Simulation summary

[GGA-PBEsol] Si(100)-(2×1), with one H on each dimer atom, band of the antisymmetric C-H stretch of CH2 bonded to C and N (one mode per cell) at the reacting site after the step Si-H* + Hf(NEtMe)4 → Si-Hf(NEtMe)3* + HNEtMe, 1.2 nm² cell (remark: the product may have lower forms): wave number (harmonic) = 2865 cm^-1
[PBEsol at r²SCAN's lattice] 4H-SiC [P63mc], Mg on Si's site next to Si on C's site, 4H polytype, charge 0, C3v symmetry, local vibrational mode: the highest of 2, mostly of atoms other than the defect's Mg, 2-fold degenerate, in a phonon gap (remark: its lab check passed, but had no case like this): wave number within the harmonic approximation = 682 cm^-1
[PBEsol at r²SCAN's lattice] monoclinic HZO [Pc], H-Ga pair (H(i)–Ga(Hf)), polar orthorhombic phase, Hf and Zr in alternate (001) planes, charge -2, C1 symmetry, local vibrational mode: the highest of 3 (remark: the structure may be metastable in r2SCAN): wave number within the harmonic approximation = 1474 cm^-1
[ωB97X-D3(BJ)] gaseous ScOCl⁺, doublet, cation of: chlorooxoscandium: harmonic wavenumber of normal mode 1 of 3 in order of increasing frequency = 116 cm^-1, harmonic wavenumber of normal mode 2 of 3 in order of increasing frequency = 524 cm^-1, harmonic wavenumber of normal mode 3 of 3 in order of increasing frequency = 743 cm^-1
[ωB97X-D3(BJ)] gaseous Cu(OH), name: hydroxocopper: harmonic wavenumber of normal mode 1 of 3 in order of increasing frequency = 613 cm^-1, harmonic wavenumber of normal mode 2 of 3 in order of increasing frequency = 756 cm^-1, harmonic wavenumber of normal mode 3 of 3 in order of increasing frequency = 3876 cm^-1
[rev-vdW-DF2] β-Si3N4(0001) functionalized with NH2 at 6.0/nm² and NH at 6.0/nm², band of the N-H stretch of weakly hydrogen-bonded NH2 bonded to Hf and Si (the higher in wavenumber of 2 such; one mode per cell) at the reacting site after the step N-HfCl3* + NH3 → N-HfCl2(NH2)* + HCl (earlier: HfCl4 binds at N-H and loses Cl as HCl), 1.5 nm² cell (remark: such values missed their lab check in r2SCAN+rVV10; the product may have lower forms): wave number (harmonic) = 3407 cm^-1
[r²SCAN] monoclinic IGZO [P2/m], O-Al pair (O(i)–Al(Zn)), Ga and Zn ordered in rows, charge +1, C1 symmetry, local vibrational mode: the 2nd highest of 4, an asymmetric Ga-O-Al stretch (remark: its lab check passed, but had no case like this; may lie within the host's longitudinal optical band): wave number within the harmonic approximation = 732 cm^-1, ¹⁸O-labelled mode wavenumber in the harmonic approximation (label replacing the ¹⁶O of the defect) = 724 cm^-1, harmonic frequency ω with an O atom 1.82 Å away from the defect's Al labeled as ¹⁸O instead of ¹⁶O = 726 cm^-1
[r²SCAN] bixbyite In2O3 [Ia-3], Hf on In's site next to interstitial O, charge +1, C1 symmetry, local vibrational mode: the highest of 2, mainly a stretch of O-O (remark: its lab check passed, but had no case like this): wave number within the harmonic approximation = 916 cm^-1, ¹⁸O-labelled mode wavenumber in the harmonic approximation (label replacing the ¹⁶O of the defect) = 891 cm^-1, ω_harm (¹⁶O → ¹⁸O at an O 1.48 Å from the defect O) = 890 cm^-1
[ωB97X-D3(BJ)] gaseous AsFBr, name: bromofluoroarsenic: harmonic wavenumber of normal mode 1 of 3 in order of increasing frequency = 193 cm^-1, harmonic wavenumber of normal mode 2 of 3 in order of increasing frequency = 328 cm^-1, harmonic wavenumber of normal mode 3 of 3 in order of increasing frequency = 693 cm^-1
[GGA-PBEsol] a-SiO2 terminated by OH at an areal density of 4.1 nm⁻², band of the antisymmetric deformation of CH3 bonded to Si (6 modes per cell) at the reacting site after the step O-H* + SiMe3Cl → O-SiMe3* + HCl, 1.5 nm² cell (remark: such values missed their lab check in r2SCAN+rVV10; one small patch, and a learned potential made the glass; the product may have lower forms): intensity-weighted harmonic frequency ΣI_iω_i/ΣI_i = 1395 cm^-1
[HSE06 at r²SCAN's lattice] alpha-Al2O3 [R-3c], C on Al's site next to Mg on Al's site, charge 0, C1 symmetry, local vibrational mode: the 3rd highest of 3, mostly of atoms other than the defect's C (remark: its lab check passed, but had no case like this): wave number within the harmonic approximation = 1082 cm^-1
[HSE06 at r²SCAN's lattice] beta-Ga2O3 [C2/m], P on Ga's site, charge +2, at a 4-fold site of Ga, Cs symmetry, local vibrational mode: the 3rd highest of 4 (remark: its lab check passed, but had no case like this): wave number within the harmonic approximation = 980 cm^-1
[ωB97X-D3(BJ)] gaseous RhH2F⁺, quartet, rearranged, cation of: fluorodihydridorhodium (remark: a ground state's spin is unsure): harmonic wavenumber of normal mode 1 of 6 in order of increasing frequency = 182 cm^-1, harmonic wavenumber of normal mode 2 of 6 in order of increasing frequency = 359 cm^-1, harmonic wavenumber of normal mode 3 of 6 in order of increasing frequency = 691 cm^-1, harmonic wavenumber of normal mode 4 of 6 in order of increasing frequency = 751 cm^-1, harmonic wavenumber of normal mode 5 of 6 in order of increasing frequency = 1146 cm^-1, harmonic wavenumber of normal mode 6 of 6 in order of increasing frequency = 3799 cm^-1
[r²SCAN] wurtzite GaN [P63mc], Al on Ga's site next to interstitial F, charge +1, Cs symmetry, local vibrational mode: the 4th highest of 7, mostly of atoms other than the defect's F and Al, in a phonon gap (remark: its lab check passed, but had no case like this): wave number within the harmonic approximation = 513 cm^-1
[ωB97X-D3(BJ)] gaseous HOCl, name: hypochlorous acid: harmonic wavenumber of normal mode 1 of 3 in order of increasing frequency = 800 cm^-1, harmonic wavenumber of normal mode 2 of 3 in order of increasing frequency = 1283 cm^-1, harmonic wavenumber of normal mode 3 of 3 in order of increasing frequency = 3823 cm^-1
[PBEsol at r²SCAN's lattice] indium phosphide, H-Be pair (H(i)–Be(In)), charge 0, C3v symmetry, local vibrational mode: the 3rd highest of 7 found about its light atoms, a bend or wag of H across its bond to P, 2-fold degenerate (remark: further local modes may be missing): vibrational wavenumber in the harmonic approximation using a cell with 64 sites and a single k point = 448 cm^-1
[GGA-PBEsol] Ru(0001), with a quarter layer of O in hcp hollows (2×2), band of the antisymmetric Ru-O stretch of O bonded to three Ru (8 modes per cell), 1.0 nm² cell (remark: such values missed their lab check in r2SCAN+rVV10): intensity-weighted harmonic frequency ΣI_iω_i/ΣI_i = 419 cm^-1
[GGA-PBEsol] Si0.5Ge0.5(100)-(2×1), with one H on each dimer atom, band of the Ge-H stretch of GeH bonded to three Si (one mode per cell) at the reacting site after the step Si-H* + MoO2Cl2 → Si-MoO2Cl* + HCl, 1.2 nm² cell (remark: one random arrangement of the alloy; the product may have lower forms): wave number (harmonic) = 2031 cm^-1
[GGA-PBEsol] hydroxylated m-HfO2(-111) surface (OH coverage: 2.3 nm⁻² terminal, 2.3 nm⁻² bridging), band of the antisymmetric Hf-O stretch of O bonded to three Hf (mixed with the skeletal bend at Hf bonded to Cl and six O; one mode per cell) at the reacting site before the step O-H* + O-HfCl3* → (O)2HfCl2* + HCl (earlier: HfCl4 binds at O-H and loses Cl as HCl), 1.3 nm² cell (remark: such values missed their lab check in r2SCAN+rVV10): wave number (harmonic) = 654 cm^-1
[GGA-PBEsol] dimerized Ge(100)-(2×1) slab with one Ge–OH and one Ge–H bond per dimer (all Ge–OH on the same side of the row), band of the torsion of OH bonded to Ge (the higher in wavenumber of 2 such; one mode per cell) at the reacting site after the step O-H* + SiMe3(NMe2) → O-SiMe3* + HNMe2, 1.3 nm² cell (remark: the product may have lower forms): wave number (harmonic) = 532 cm^-1
[RPBE at r²SCAN's lattice] wurtzite AlN [P63mc], B on Al's site next to interstitial H, charge -1, Cs symmetry, local vibrational mode: the 3rd highest of 5, a bend or wag of H across its bond to B: wave number within the harmonic approximation = 1436 cm^-1
[ωB97X-D3(BJ)] gaseous PbH2⁻, doublet, anion of: lead dihydride: harmonic wavenumber of normal mode 1 of 3 in order of increasing frequency = 712 cm^-1, harmonic wavenumber of normal mode 2 of 3 in order of increasing frequency = 1457 cm^-1, harmonic wavenumber of normal mode 3 of 3 in order of increasing frequency = 1459 cm^-1
[ωB97X-D3(BJ)] gaseous MgHCl⁻, doublet, anion of: chlorohydridomagnesium: harmonic wavenumber of normal mode 1 of 3 in order of increasing frequency = 352 cm^-1, harmonic wavenumber of normal mode 2 of 3 in order of increasing frequency = 422 cm^-1, harmonic wavenumber of normal mode 3 of 3 in order of increasing frequency = 1350 cm^-1
[ωB97X-D3(BJ)] gaseous SiCl2, name: silicon dichloride: harmonic wavenumber of normal mode 1 of 3 in order of increasing frequency = 206 cm^-1, harmonic wavenumber of normal mode 2 of 3 in order of increasing frequency = 527 cm^-1, harmonic wavenumber of normal mode 3 of 3 in order of increasing frequency = 535 cm^-1
[GGA-PBEsol] pristine Cu(111), band of the Cu-S stretch of S bonded to C and two Cu (mixed with the skeletal bend at S bonded to C and two Cu; skeletal bend at CH2 bonded to C and S; one mode per cell) at the reacting site after the step EtSH → SEt* + H* (EtSH dissociates at a bond to H), 0.9 nm² cell (remark: such values missed their lab check in r2SCAN+rVV10; the product may have lower forms): wave number (harmonic) = 350 cm^-1
[ωB97X-D3(BJ)] gaseous C2H, name: ethynyl radical: harmonic wavenumber of normal mode 1 of 4 in order of increasing frequency = 503 cm^-1, harmonic wavenumber of normal mode 2 of 4 in order of increasing frequency = 504 cm^-1, harmonic wavenumber of normal mode 3 of 4 in order of increasing frequency = 2124 cm^-1, harmonic wavenumber of normal mode 4 of 4 in order of increasing frequency = 3466 cm^-1
[ωB97X-D3(BJ)] gaseous Ru(NH2)⁺, quintet, cation of: amidoruthenium: harmonic wavenumber of normal mode 1 of 6 in order of increasing frequency = 494 cm^-1, harmonic wavenumber of normal mode 2 of 6 in order of increasing frequency = 610 cm^-1, harmonic wavenumber of normal mode 3 of 6 in order of increasing frequency = 633 cm^-1, harmonic wavenumber of normal mode 4 of 6 in order of increasing frequency = 1528 cm^-1, harmonic wavenumber of normal mode 5 of 6 in order of increasing frequency = 3516 cm^-1, harmonic wavenumber of normal mode 6 of 6 in order of increasing frequency = 3613 cm^-1